DFT results

1. vacancy-ordered double perovskite PtK₂Br₆: PBE theoretical bandgap 1.17 eV
2. GaTiIr₂ (I4/mmm): r2SCAN V/N 14.4 Å³ per atom
3. AuPr₂Cs₃Te₄ (P3̄m1): PBE ΔHf -1.19 eV atom⁻¹
4. PdScHo (Pnma): r2SCAN V/N 22.5 Å³ per atom
5. WCl₄ (C2/m): r2SCAN+rVV10 theoretical bandgap 0.38 eV
6. Sn₄AuCs₃ (Pmmn): r2SCAN with spin-orbit coupling r2SCAN spin splitting at the valence band maximum 0.000 meV, Rashba spin-orbit coupling strength at the top of the valence band in r2SCAN 0.00 eV Å, conduction-band-edge spin splitting calculated with r²SCAN 0.000 meV, r2SCAN Rashba coefficient αR at the CBM 0.00 eV Å, valley splitting energy at the top of the valence band with the r2SCAN meta-GGA 0.000 meV
7. FeCsSiO₄ (P6₃): r2SCAN+U V/N 17.2 Å³ per atom
8. CsTlMnCl6 (F-43m): r2SCAN+U density 3.69 g/cm3, energy above the convex hull of competing phases 85 meV/atom
9. Sc2FeH2 (I4/mmm): PBE V/N 11.8 Å³ per atom
10. AcLiTeF₂ (R3m): DD-RSH-CAM with spin-orbit coupling theoretical bandgap 4.57 eV
11. RhEu₂H₅ (I4mm), U: 5, valence: 2: r2SCAN+U, with Eu²⁺ and U = 5 eV position of the highest occupied 4f level (r2SCAN+U) -1.3 eV, bottom of the unoccupied 4f states (r2SCAN+U) 9.1 eV
12. LiCrS2 (I41/amd): PBE ΔHf -0.89 eV atom⁻¹